Calculated properties

## 3R-tantalum(IV) sulfide
rev-vdW-DF2 results
density of states within about 0.4 eV of the Fermi level: 0.648 states/eV per atom

## CaAg (Pm-3m)
DFT (PBEsol) results
density of states within about 0.4 eV of the Fermi level: 0.667 states/eV per atom

## CaAuAl (Pnma)
optB88-vdW results
density of states within about 0.4 eV of the Fermi level: 0.446 states/eV per atom

## Sc9ZrAl2 (P4/mmm)
vdW-DF-cx results
density of states within about 0.4 eV of the Fermi level: 1.342 states/eV per atom

## PdNi5PtGe4 (P3m1), In substituting for Ge (8-fold site), 1 in 12
DFT (PBEsol) results
density of states within about 0.4 eV of the Fermi level: 0.537 states/eV per atom

## Hf5Ge3 (P63/mcm)
DFT (PBEsol) results
density of states within about 0.4 eV of the Fermi level: 0.492 states/eV per atom

## Zr2S3 (P-31c), neutral interstitial Zr (Zr_i), 40-atom cell
MS0 results
density of states within about 0.4 eV of the Fermi level: 0.499 states/eV per atom

## Mg3Ag2Ga9 (C2/m)
HSEsol results
density of states within about 0.4 eV of the Fermi level: 0.233 states/eV per atom

## AuCu3Zn4 (P4/mmm), neutral Cu-on-Au antisite, 32-atom cell
v2-sregTM results
density of states within about 0.4 eV of the Fermi level: 0.259 states/eV per atom

## AuAsTe (P21/c)
DFT-LDA results
density of states within about 0.4 eV of the Fermi level: 0.281 states/eV per atom

## SrPbH6 (R-3)
WC results
density of states within about 0.4 eV of the Fermi level: 0.114 states/eV per atom

## Ta5NbSi4 (P4/m)
DFT (PBEsol) results
density of states within about 0.4 eV of the Fermi level: 0.543 states/eV per atom
shear modulus (Hill average): 121.2 GPa
Young's modulus (Hill average): 307.3 GPa
highest zone-centre vibration of the computed cell: 473.2 cm⁻¹
energy of mixing from Nb3Si2 and Ta3Si2 in the P4/mbm structure: 7.202 meV/atom
Poisson's ratio (Hill average): 0.268